{"formula": "amorphous Ga-Zn oxide (Ga:Zn = 1:5)", "case": "H on metal at an O vacancy holding one H (charge +1)", "xc": "LAK on r2SCAN geometries", "remark": "such values missed their lab check, which had only other elements; a learned potential made the glass; some sites include a lasting rearrangement of the glass", "²H NQCC magnitude abs(C_Q), averaged over the 4 sites where it is bonded to 3 Zn [MHz]": 0.045}